Computed values

| compound | symmetry | case | functional | magnetization M [μ_B/atom] |
|---|---|---|---|---|
| Ta2MnCuPt12 | I4/mmm, #139 | +0.5% biaxial strain parallel to (001) | r2SCAN | 0.3 |